r2SCAN gives Pd7Fe in #225 (+0.75% biaxial strain in the (110) plane) a magnetic moment of 0.75 μB/atom.

HSE06 predicts that FeZr4N2 in #63 (spins ferromagnetic) has a magnetic moment of 0.16 μB/atom.

AM05 gives GaNi2Co in #123 (-2% biaxial strain in the (001) plane) a magnetic moment of 0.44 μB/atom.

PBEsol gives NiGeO3 in #148 (on the lattice of NiTiO3) a magnetic moment of 0.00 μB/atom.

r2SCAN gives AlMnRuZr in #216 (-0.8% uniaxial strain along [001]) a magnetic moment of 0.86 μB/atom.

r2SCAN gives Cu4AgCo3 in #8 (+1.12% shear strain between [100] and [010]) a magnetic moment of 0.68 μB/atom.

HSE06 gives fergusonite-type europium orthotantalate a magnetic moment of 1.00 μB/atom.

HSE06 predicts that SmSF in #129 (at 8 GPa) has a magnetic moment of 1.67 μB/atom.